Simulation summary

## SrCu2 (P6/mmm, #191)
r2SCAN results
permittivity at 633 nm (ε1): -5.0
permittivity at 633 nm (ε2): 10

## V2CoGa (P4/mmm, #123)
r2SCAN results
field gradient Vzz (V): -2.72 ×10²¹ V/m²
field gradient's asymmetry (V): 0.45
quadrupole coupling size (V): 3.42 MHz
highest NQR line (V): 0.718 MHz
field gradient Vzz (Co): -4.33 ×10²¹ V/m²
field gradient's asymmetry (Co): 0.00

## Ba2Au7Ga2 (C2/m, #12)
r2SCAN results
reflectance (450 nm): 49 %
reflectance (550 nm): 51 %
reflectance (633 nm): 55 %
reflectance (650 nm): 55 %

## SrAg2F11 (I4/mcm, #140)
r2SCAN results
volume: 15.5 Å³ per atom

## SrNiPdAs2 (I-4m2, #119)
r2SCAN results
unscreened plasma energy of free electrons: 4.68 eV
least unscreened plasma energy over polarisations: 4.18 eV
lowest plasmon: 12.94 eV
plasmonic quality −ε1/ε2 at 633 nm: 0.09
sunlight absorbed by an opaque piece: 47 %
daylight through a 10 nm film: 39 %

## Y2Re3Si5 (P4/mnc, #128)
r2SCAN results
states at Fermi level with spin-orbit coupling: 0.35 per eV per atom

## SrEuCu2S2F2 (P4mm)
r2SCAN results
mean Bader basin volume (Sr): 16.5 Å³
mean Bader basin volume (Eu): 17.8 Å³
mean Bader basin volume (Cu): 12.6 Å³
mean Bader basin volume (S): 23.4 Å³
mean Bader basin volume (F): 13.1 Å³

## Pd2CuAu6 (C2/m, #12)
r2SCAN results
interband ε2 (0.5 eV): 58
interband ε2 (0.75 eV): 31
interband ε2 (1 eV): 21
interband ε2 (1.25 eV): 20
interband ε2 (1.5 eV): 17
interband ε2 (2 eV): 13